Computed values

## amorphous SiO₂ surface with OH at an areal density of 4.1 nm⁻², C atom (in C2H5S; bonded to 2 H, C and S) of the adsorbed product of the step OH* + EtSH → SEt* + H2O, coverage 0.69 per nm²
HSE06 ΔSCF on r²SCAN+rVV10 geometries results
remark: not checked against measurements; one small patch, and a learned potential made the glass; the surface is metastable, as it has a lower form; the product may have lower forms
core-level C 1s binding-energy shift (relative to C bonded to 2 H, C and S in gaseous EtSH): -0.33 eV

## 4H-silicon carbide [P6₃mc, #186], B–F complex (BSi–FC), 4H polytype, charge +2, on the Si site with 4 C at 1.88 to 1.89 Å and the C site with 4 Si at 1.88 to 1.90 Å, atom: F with 3 Si at 1.93 to 2.33 Å, part of the defect
r²SCAN ΔSCF results
remark: such values missed their lab check, which had only other elements
F 1s core-level binding energy shift relative to substitutional F on the C site in charge state +1: 0.58 eV
initial-state contribution to the F 1s core-level shift relative to substitutional F on the C site in charge state +1: 0.89 eV
final-state contribution to the F 1s core-level shift relative to F on the C site in charge state +1: -0.31 eV

## gas-phase reaction SiH3(NEtMe) → SiH2(NEtMe) + H
r²SCAN-D4//PBE0-D3(BJ) results
BDE at 298 K: 351.0 kJ mol⁻¹

## gas-phase dissociative electron attachment e⁻ + Hf(vinyl)(OMe)3 → Hf(vinyl)(OMe)2⁻ + OCH3
PBE0-D3(BJ)//ωB97X-D3(BJ) results
remark: not checked against measurements
0 K thermochemical limit for the reaction: 4.86 eV

## β-Si₃N₄(0001) slab terminated by 6.0 NH₂ and 6.0 NH per square nanometer of surface, Cl atom (in Cl2Si; bonded to Si; one of 2 alike) of the adsorbed product of the step N-SiCl3* + H → N-SiCl2* + HCl (earlier: SiCl4 binds at N-H and loses Cl as HCl), coverage 0.67 per nm²
PBEsol ΔSCF on r²SCAN+rVV10 geometries results
remark: its lab check passed, but had no case like this; the product may have lower forms
Cl 2p3/2 core-electron binding energy (CEBE) from the adsorbate-free substrate's vacuum level on a scale anchored to one measured line: 203.92 eV

## V2N [P-31m], Al migration by the vacancy mechanism, on V's site, paired with a vacancy of V
HSE06 on r²SCAN geometries results
remark: not checked against measurements; a hybrid on so coarse a k-mesh is unreliable in a metal; activation energies built on it missed their lab check
migration energy in the (001) plane: 1.07 eV

## Si (silicon), substitutional La atom (LaSi), with the pure elements as reservoirs
r²SCAN with HSE06 band edges results
remark: not converged with the cell's size; not checked against measurements
defect formation energy with E_F halfway between the VBM and CBM: 2.50 eV
ground-state defect charge for E_F − E_V = E_g/2: 1 e

## gaseous P(vinyl)2, name: divinylphosphorus
binary-encounter-Bethe (BEB) theory on Hartree-Fock orbitals with an ωB97M-V threshold results
remark: not checked against measurements
total electron-impact ionization cross section at 8 eV: 0.100 Å²
total electron-impact ionization cross section at 10 eV: 0.440 Å²
total electron-impact ionization cross section at 12 eV: 1.12 Å²
total electron-impact ionization cross section at 15 eV: 2.67 Å²
total electron-impact ionization cross section at 20 eV: 5.42 Å²
total electron-impact ionization cross section at 30 eV: 9.44 Å²

## Ca-Hf co-doped wurtzite AlN with 16.7% Ca and 16.7% Hf on the cation sites, stress-free, one quasi-random Al32Ca8Hf8N48 cell, lowest unconstrained path found for polarization reversal in 48 formula units
GGA-PBEsol results
remark: not checked against measurements
polarization switching barrier: 39.0 meV per formula unit

## SiHCl3 adsorbed on Si-terminated MnP-type RhSi(011) (axes b < a < c)
rev-vdW-DF2 results
nearest surface Rh distance from adsorbate H: 1.98 Å
maximum Cl-Si bond length within the adsorbate: 2.05 Å
Si-H bond length of the adsorbed species: 1.51 Å

## gaseous Rh(MeCp)(C4H6), name: (butadiene)(methylcyclopentadienyl)rhodium
binary-encounter-Bethe (BEB) theory on Hartree-Fock orbitals with an ωB97M-V threshold results
remark: not checked against measurements; Hartree-Fock's electronic state may differ from DFT's
electron-impact ionisation rate coefficient for Maxwellian electrons at kT = 2 eV: 1.4e-15 m³/s
electron-impact ionisation rate coefficient for Maxwellian electrons at kT = 3 eV: 8.1e-15 m³/s
electron-impact ionisation rate coefficient for Maxwellian electrons at kT = 5 eV: 4.3e-14 m³/s
electron-impact ionisation rate coefficient for Maxwellian electrons at kT = 10 eV: 2e-13 m³/s

## a single Ir adatom on bare α-Al2O3(0001)
GGA-PBEsol results
remark: the same calculation in r2SCAN+rVV10 missed its lab check on barriers
minimum activation energy for surface diffusion by hopping: 0.687 eV

## co-substituted layered hexagonal AlN (no buckling allowed) with Mg at a cation fraction of 2.08% and O at an anion fraction of 2.08%, stress-free, one quasi-random Al47MgN47O cell
r²SCAN+rVV10 results
volume per cation: 19.43 Å³
lattice parameter ratio c/a: 1.257

## amorphous InGaZnO₄, Zn atom (neighbours O at 1.99, 2.01 and 2.01 Å; nearest metal Zn at 2.65 Å; 1.86 Å from the defect) with the most spin in its sphere at an O vacancy (charge +1; the missing O was bonded to 1 Ga and 3 Zn; nearest metals Zn at 1.8 Å, Zn at 1.9 Å, Zn at 2.6 Å, Ga at 3.0 Å and In at 3.4 Å)
HSE06 on r²SCAN geometries results
remark: not checked against measurements; a learned potential made the glass; the isotropic part lacks core polarization; this form is never the stable one in HSE06
⁶⁷Zn isotropic hyperfine parameter A_iso: 375 MHz
principal value of A(⁶⁷Zn) with the smallest magnitude: 364 MHz
principal ⁶⁷Zn hyperfine coupling constant of intermediate magnitude: 365 MHz
⁶⁷Zn HFC tensor principal value of greatest magnitude: 395 MHz

## [In(H₂O)₆]³⁺(aq) + C₃H₅NO₂S²⁻(aq) ⇌ [In(C₃H₅NO₂S)(H₂O)₄]⁺(aq) + 2 H₂O, ligand, in any protonation state: L-cysteinate
LC-ωPBE-D3(BJ)/SMD//B3LYP-D4 with no outer waters results
remark: the same calculation in ωB97M-V/SMD missed its lab check; the method's mean absolute error on like measurements is 8.8 log units
log10 K_assoc at T = 25 °C: 40.3

## a shorted capacitor of polar (Pca21) ZrO2 (001) between V-ended VN(111) electrodes, 8 cation planes thick, rock-salt VN strained to fit the film, abrupt single-domain model, polarization counted from cubic fluorite, at the interface that the polarization points away from
r²SCAN+rVV10 results
remark: not checked against measurements; the electrode is strained by up to 5.0%
d_int (last cation plane of the film to first plane of the electrode): 2.76 Å
vertical buckling in the electrode's terminating layer at the interface: 0.20 Å
Bader charge per unit area of the electrode half nearer the interface: 4.58 e/nm²
mean Bader charge q_Bader of the film's outermost O: -1.35 e
maximum protrusion of film oxygen beyond the film's outermost cations: 1.73 Å

## gaseous MoO2I2, name: diiododioxomolybdenum
B2GP-PLYP-D3(BJ)//ωB97X-D3(BJ) results
remark: not checked against measurements; probably a little low, as the bonds to iodine come out too short
vertical EA: 1.96 eV
vertical detachment energy (VDE) of the anion: 2.69 eV

## ZnO (zinc oxide), In dopant on a Zn site (InZn), with the pure elements as reservoirs
rev-vdW-DF2 with HSE06 band edges results
remark: not checked against measurements
defect formation energy with E_F halfway between the VBM and CBM: -0.34 eV
ground-state defect charge for E_F − E_V = E_g/2: 1 e

## hydroxyl-terminated monoclinic-phase HfO₂(001) carrying 7.6 bridging OH groups per nm², etch step *Hf + *OH + HF(g) + H2O(g) → *Hf-F + H2O(g) + H2O(g) (HF turning OH into H2O, with H2O as the proton's relay), 1.06 nm² cell
r²SCAN+rVV10 results
r(Hf-F) at the TS, bond formed: 2.21 Å
O-H distance at the transition state (a bond that the reaction forms, shorter of two): 1.17 Å
O-H distance at the transition state (a bond that the reaction forms, longer of two): 1.46 Å
interatomic F-H distance in the activated complex (bond cleaved by the reaction): 1.19 Å
interatomic O-H distance in the activated complex (bond cleaved by the reaction): 1.06 Å
O-Hf interatomic distance at the saddle point, shorter of two bonds the reaction breaks: 2.25 Å

## amorphous In-Ga oxide (In:Ga = 1:1), Ga atom (bonded to 5 O; 3.95 Å from the defect) at interstitial H (charge +1; as a hydroxyl; nearest metals In at 2.7 Å, In at 2.7 Å, In at 2.7 Å, Ga at 3.0 Å and In at 3.3 Å)
r²SCAN results
remark: not checked against measurements; a learned potential made the glass; without the cell's charged background, about 0.2 eV higher per unit of positive charge; with the core hole its sign may differ
Ga 1s binding energy shift without final-state effects, relative to the Ga average in the defect-free film: -0.35 eV
initial-state chemical shift of the Ga 1s XPS binding energy from the same atom's defect-free value: -0.20 eV

## tetragonal (P42/nmc) ZrO₂ co-doped with Al on 6.25% and Ge on 3.12% of the cation sites, with compensating vacancies on 1.56% of the O sites, stress-free, one quasi-random Zr29Al2GeO63 cell
HSE results
remark: not checked against measurements; the tetragonal cell is distorted, and is tetragonal only on average
mean high-frequency relative permittivity: 4.57

## OH-terminated a-WO₃ (4.1 OH/nm²) as a model for tungsten native oxide, inhibitor layer of acetylacetone (enol) (bound by Hacac → C5H7O2* + H*), 1.46 nm² cell
rev-vdW-DF2//r²SCAN+rVV10 results
remark: r2SCAN+rVV10 missed its lab check on layers' densities and losses; one more molecule would fit; one patch of a glass that a learned potential made; this layer may not form
θ_sat, until sites run out or further molecules gain over 0.5 eV less than the first: 0.7 molecules per nm²

## a free-standing (010) film of 2 cation layers cut from polar orthorhombic (Pca21) ZrO2, polar axis c, with 2 H2O taken up on each face per 27 Å² cell
HSE06 on r²SCAN+rVV10 geometries results
remark: not checked against measurements; sensitive to the arrangement of H; the k-mesh can miss a band edge
EA (bulk band edge, mean of both faces): 2.30 eV

## gaseous C2H5Cl, name: chloroethane
r²SCAN-D4//ωB97X-D3(BJ) results
adiabatic ionization potential: 10.59 eV